At the DFT (LDA) level, CrBiO4 (space group C2/c) shows a magnetic moment of 0.17 μB/atom.

At the DFT (LDA) level, Co3N (space group P6322) (-0.75% uniaxial strain along [0001]) shows a magnetic moment of 0.56 μB/atom.

As measured, FePd (disordered fcc, Fm-3m) has a saturation moment per atom of 1.5 μB (298 K, atomically disordered). At the DFT-PBEsol level, FePd (space group Fddd) shows a magnetic moment of 1.63 μB/atom.

According to PBEsol+U, InMnGaF6 (space group P312) (+3% biaxial strain in the (0001) plane, other dimensions held) has a magnetic moment of 0.56 μB/atom.

According to r2SCAN+rVV10, cubic spinel CdV₂O₄ (remark: not the ground state) has a magnetic moment of 0.57 μB/atom.

At the optB88-vdW level, Ni₇Hg (space group Fm-3m) shows a magnetic moment of 0.38 μB/atom.

At the DFT-PBEsol level, BaVNiP₂ (space group I-4m2) (+1.6% (110) biaxial strain, out-of-plane dimension fixed) shows a magnetic moment of 0.19 μB/atom.

At the DFT-PBEsol level, stranskiite (CuZn₂As₂O₈) shows a magnetic moment of 0.08 μB/atom.